Calculated properties

| formula | symmetry | case | method | remark | result | lab value |
|---|---|---|---|---|---|---|
| ScVGe$_2$ (scandium vanadium germanide) | #31 | (100) surface, 3.7 Å film | PBE | - | workfunction 4.1 eV | - |
| NbPS$_4$ | #82 | (100) surface, 11.3 Å film | revPBE | doubtful: the cells may differ in a second way, such as a distortion that only some of them made, so their differences needn't come from the stated change | valence band maximum below the vacuum level 6.2 eV | - |
| Y$_2$ScAlO$_6$ (yttrium scandium aluminum oxide) | - | (11$\bar{2}$0)-oriented film, about 8 Å thick, with S for the outermost O | optB88-vdW | - | valence band maximum below the vacuum level 7.5 eV | - |
| Al$_2$CO (aluminum monoxycarbide) | #187 | (11$\bar{2}$0) surface, 6.9 Å film | PBEsol | doubtful: it includes the strain energy of another functional's geometry | surface energy σ 1.3 J/m2 | - |
| SiC (silicon carbide) | #44 | - | GFN1-xTB (tight binding) | - | direction-averaged hole mass m$_h$ (harmonic mean) 0.714 mₑ; highest phonon frequency at q = 0 for the cell used in the calculation 829.5 cm^-1; enthalpy of mixing ΔH$_{mix}$ with respect to pure I4/mmm silicon and I4/mmm carbon 202.6 meV/atom | SiC (4H, P63mc): hole mass 1 m_e (300 K) |
| güggenite (Cu$_2$MgO$_3$) | - | (100) surface, 8.1 Å film | PBE | - | mean NN distance 1.906 Å; geometric slab thickness excluding atomic radii 6.274 Å; shortest interatomic distance 1.833 Å | - |
| HfZrN$_2$ (hafnium zirconium nitride) | #141 | neutral V$_{\mathrm{Zr}}$ defect, 32-atom cell, from the pure elements | r²SCAN | doubtful: it includes the strain energy of another functional's geometry | energy of formation 2.3 eV | - |
| YSc3AlN5 | Cm | neutral N interstitial, 50-atom cell | r²SCAN | - | net μ$_{spin}$ per cell 1 Bohr magnetons; maximum spin magnetic moment on a single atom 0.143 Bohr magnetons | - |
| InN (indium nitride) | - | (10$\bar{1}$0) surface, 12.4 Å film | PBE | - | surface energy σ 1.2 J/m2 | - |
| HfZrTi$_2$Si$_8$ (hafnium zirconium titanium silicide) | #8 | As$_{\mathrm{Si}}$ defect (site 5 of 6), 1 in 16 | PBE | - | substitutional energy 0.7 eV | - |
| CoNi4 | C2/m | - | EAM (force field) | without LO-TO splitting | maximum zone-center phonon frequency (no LO-TO splitting) 303 cm^-1 | - |
| GeO$_4$Si | #65 | (100) surface, 9.1 Å film | HSE06@PBE | - | calculated smallest valence-to-conduction band gap at the same k-point 4.467 eV | - |